With GGA-PBE, we obtain for trigonal ordered Sc0.5Ga0.5N(11-20) (space group #156) (slab thickness = 10.2 Å) a mean distance to the nearest neighbour of 1.965 Å, a distance between the film's outermost nuclei of 8.685 Å and a shortest distance between two atoms of 1.873 Å.